Calculated properties

a-SiO2 with OH coverage of 4.1 nm⁻², C atom (in a molecule with no bond to the surface; bonded to 2 H, C and Ru) of intact adsorbed RuCpEt(CO)2, coverage 0.69 per nm² by r²SCAN ΔSCF on r²SCAN+rVV10 geometries (remark: not checked against measurements; one small patch, and a learned potential made the glass; the surface is metastable, as it has a lower form) => core-level C 1s binding-energy shift (relative to C bonded to 2 H, C and Ru in gaseous RuCpEt(CO)2) -0.59 eV, initial-state part of the C 1s shift (relative to C bonded to 2 H, C and Ru in gaseous RuCpEt(CO)2) 0.11 eV, final-state (screening) part of the C 1s shift (relative to C bonded to 2 H, C and Ru in gaseous RuCpEt(CO)2) -0.70 eV